Simulation summary

- Y₂ScCrS₆ in P2₁/c, #14: r2SCAN meta-GGA electron mass (at 3° from the normal to the ab plane) 0.98 m_e, electron mass (along b) 3.4 m_e, electron mass (at 3° from a) 6.7 m_e